We ran DFT (PBEsol) on the (101) face of La-Au-In compound LaAu₃In₄ (P4/mmm) and found that its work function φ is 3.72 eV.

When the (112) face of Mg-Ga-Al compound MgGaAl (Pnma) is calculated with r2SCAN meta-GGA, the work function φ is 4.08 eV.

When the (110) face of dysprosium thallium sulfide (Dy₃TlS) (Pnma) is calculated with r²SCAN+rVV10, the work function φ is 3.12 eV.

When the (001) face of tantalum telluride (Ta₃Te₂) (I4/mmm) is calculated with r2SCAN meta-GGA, the work function φ is 3.71 eV.

We ran r2SCAN meta-GGA on the (111) face of Sc₂SbO (Pmmn) and found that its work function φ is 3.68 eV.

We ran r²SCAN+U on the (0001) face of copper iron oxide (CuFeO₃) (R-3) and found that its work function φ is 6.05 eV.

When the (210) face of B20 cobalt monosilicide (P2₁3) (spin-paired calculation) is calculated with r²SCAN+rVV10, the work function φ is 4.94 eV. In experiments on CoSi (P213), the work function is 4.87 eV (polycrystal).

When the (132) surface of Mn5Co6As (Cmmm) is calculated with r2SCAN meta-GGA, the work function φ is 4.37 eV.